Ta3NbAs4P4 in P1
functional: optB88-vdW
remark: doubtful: it includes the strain energy of another functional's geometry
NbAsP–TaAsP mixing energy (C2/m endmembers as reference): -0.448 meV atom⁻¹